[r²SCAN] ordered In0.5Ga0.5As (P3m1) (remark: doubtful: it includes the strain energy of another functional's geometry): formation energy per atom = -0.38 eV atom⁻¹